[DFT-r2SCAN] hydrogen impurity at the CSL Σ3 (112)[1-10] symmetric tilt boundary in face-centred cubic iridium, Γ = 1/0.72 atoms/nm² (remark: this method missed its lab check): segregation energy at the most stable site, relative to an interstitial site in bulk Ir (negative = favorable segregation) = -0.71 eV
[RPBE] H at the coincidence-site interface joining Ir(111) to TiN(001), one impurity atom per 1.02 nm², near-coincidence match of 16:11 surface cells, in-plane rotation 4.3°, misfit accommodated by straining TiN 3.6% and 0.3% (remark: not checked against measurements; an idealized interface, with no sites tried inside the TiN): segregation energy at the most stable site, relative to an interstitial site in bulk Ir (negative = favorable segregation) = -0.72 eV
[DFT-r2SCAN] N at the Ir(111)/TaN(0001) coincidence interface with Ta-terminated WC-type TaN, preferred interstitial site, one solute in every 1.02 nm², 16:13 surface cells coincident, 13.9° twist, TaN lattice strained by 2.7% and 2.7% (remark: not checked against measurements; an idealized interface, with no sites tried inside the TaN): segregation energy from interstitial solution in bulk iridium (negative when the solute is bound) = -3.09 eV